Computed values

Crystal & Symmetry & Case & Functional & Largest Pb–ligand distance in the first coordination shell [Å] & εzz (z normal to the (001) plane) [%] \\
\hline
monoclinic Ti2PbBaO6 & No. 6 & under biaxial strain of -1% in the (001) plane & PBEsol & 2.632 & 0.692 \\